Computed values

rev-vdW-DF2//r2SCAN+rVV10 gives the etch step (*O)3SiF + H2(g) → (*O)2SiHF + *OH (H2 breaking the Si-O back bond) on hydroxylated α-cristobalite SiO$_{2}$(101) (4.9 OH/nm², single silanols) (A$_{cell}$ = 1.63 nm²) (remark: not checked against measurements) an energy of adsorption before reaction (negative = favourable) of -0.07 eV, an energy of reaction (infinitely separated reactants to product) of 1.43 eV and a reaction energy E$_{rxn}$ of product formation at the best site located, referenced to infinitely separated reactants of 0.94 eV.

r2SCAN+rVV10 gives the reaction SiH3CH3(g) → SiH3* + CH3* (dissociative adsorption) at two bonded surface atoms (bare Si and bare Si) on otherwise H-terminated Si(110) (in-plane supercell area 1.25 nm²) (remark: not checked against measurements) a ΔE$_{ads}$ before reaction (negative if bound) of -0.53 eV and an E$_{rxn}$ (product vs. separated reactants) of -2.33 eV.